Computed values

formula, space group, system, method, remark, result, observed
ordered In₀.₇₅Ga₀.₂₅N, "Cm, #8", -, derived from DFT (r²SCAN), -, band gap of the r2SCAN starting point for G0W0 0.37 eV, -
Ti₃Nb₂Ge₃, "P6₃/mcm, #193", -, DFT (r2SCAN), -, magnetization M 0.00 μ_B/atom, -
Ni₂PdP(130) surface, "I4̄, #82", NM calculation, DFT (r2SCAN), -, WF 4.65 eV, -
CsSc₂F₇, "Cmmm, #65", -, r²SCAN+rVV10, -, magnetization M 0.00 μ_B/atom, -
ScRhTe, F-43m, -, DFT (r2SCAN), -, "structural energy difference, PbFCl prototype minus this structure 220 meV/atom", -
BaTa₂O₆, "P3̄1m, #162", -, G0W0 from r²SCAN, -, smallest direct quasiparticle gap from G0W0 on top of r2SCAN 6.81 eV; G₀W₀/r²SCAN gap difference E_g(direct) − E_g(fundamental) 0.14 eV, "BaTa2O6 (tetragonal, P4/mbm): band gap 3.8 eV"
Cu₂GaBS₄, "I4̄, #82", -, AFQMC on cohesion (with the RPA's size correction), -, AFQMC cohesive energy 4.16 eV per atom; fraction of the cohesive energy due to electron correlation 44 %, -
trirutile-type Li₂MoF₆, "P4₂/mnm, #136", -, r²SCAN+U, the magnetic order is undecided, magnetization M 0.22 μ_B/atom, -